lithium indium tungstate (space group No. 15) / DD-r2SCANH with spin-orbit coupling / DD-r²SCANH Eg(min. direct) − Eg(fundamental): 0.12 eV